Calculations on Pb4SnS3TeSe (Imm2, #44) with PET-OMat-S (machine-learned potential) (remark: doubtful: the cell and its end members may not have kept one structure) yield an energy of mixing from Pb4SnS3Se2 and Pb4SnS3Te2 in the Imm2 structure of 1.407 meV/atom.